Simulation summary

a single Cr adatom on monolayer 1T-PtS2; r2SCAN+rVV10; nearest-neighbor S distance at the lowest-energy site 2.40 Å; adatom z coordinate at its ground-state site, with the clean surface's topmost atom at z = 0 1.40 Å; net atomic charge from Bader analysis at the most stable site 0.92 e; magnitude of the adatom's Hirshfeld magnetic moment (spin only) at the lowest-energy site 4.33 μB
isolated Os adatom on a 1T-HfS2 monolayer; r2SCAN+rVV10; nearest-neighbor S distance at the saddle point of the minimum-barrier hop 2.27 Å; transition-state height above the clean surface's topmost atom, for the lowest-barrier hop 0.14 Å; Bader charge at the saddle point of the lowest-barrier hop -0.01 e; abs(μ_spin) on the adatom (Hirshfeld, easiest-hop saddle) 0.00 μB
single Ti adatom on 1.5%-biaxially-tensile-strained monolayer MoS2; r2SCAN+rVV10 (remark: the adatom is metastable, as it's lower once it enters or rearranges the surface; functionals disagree on its spin); nearest-neighbor S distance at the lowest-energy site 2.33 Å; adatom z coordinate at its ground-state site, with the clean surface's topmost atom at z = 0 1.40 Å; net atomic charge from Bader analysis at the most stable site 1.24 e; magnitude of the adatom's Hirshfeld magnetic moment (spin only) at the lowest-energy site 2.00 μB
single Al adatom on 1.5%-biaxially-tensile-strained monolayer WS2; r2SCAN+rVV10 (remark: may depend on the cell and k-mesh); nearest-neighbor S distance at the lowest-energy site 2.59 Å; adatom z coordinate at its ground-state site, with the clean surface's topmost atom at z = 0 1.78 Å; net atomic charge from Bader analysis at the most stable site 0.97 e; magnitude of the adatom's Hirshfeld magnetic moment (spin only) at the lowest-energy site 0.00 μB
a single Ge adatom on monolayer 1T-ZrS2; r2SCAN+rVV10 (remark: may depend on the cell and k-mesh); nearest-neighbor S distance at the lowest-energy site 2.43 Å; adatom z coordinate at its ground-state site, with the clean surface's topmost atom at z = 0 1.30 Å; net atomic charge from Bader analysis at the most stable site 0.94 e; magnitude of the adatom's Hirshfeld magnetic moment (spin only) at the lowest-energy site 0.01 μB
isolated Ga adatom on a 1T-SnS2 monolayer; r2SCAN+rVV10 (remark: may depend on the cell and k-mesh); nearest-neighbor S distance at the lowest-energy site 2.73 Å; adatom z coordinate at its ground-state site, with the clean surface's topmost atom at z = 0 1.78 Å; net atomic charge from Bader analysis at the most stable site 0.65 e; magnitude of the adatom's Hirshfeld magnetic moment (spin only) at the lowest-energy site 0.00 μB